Formula  Symmetry  Case  Functional  Remark  Result
ordered In₀.₅Al₀.₅As₀.₅Sb₀.₅  No. 156  biaxially strained by +1.5% in the (101̄0) plane  SevenNet-0 (machine-learned potential)  without LO-TO splitting  top zone-centre optical mode 291 cm-1
ordered Ba₀.₅Sr₀.₅ZrO₃  No. 38  biaxially strained by -3% in the (100) plane  SCAN  -  calculated energy band gap 3.8 eV